Simulation summary

zincochromite (Cr$_{2}$O$_{4}$Zn)
functional: r2SCAN+U
Cr spin magnetic moment m$_{s}$: 2.44 Bohr magnetons